Simulation summary

PtSe3TaTe in Cm, -3.6% biaxial strain parallel to (100), zero out-of-plane strain; vdW-DF-cx; calculated energy gap: 0.00 eV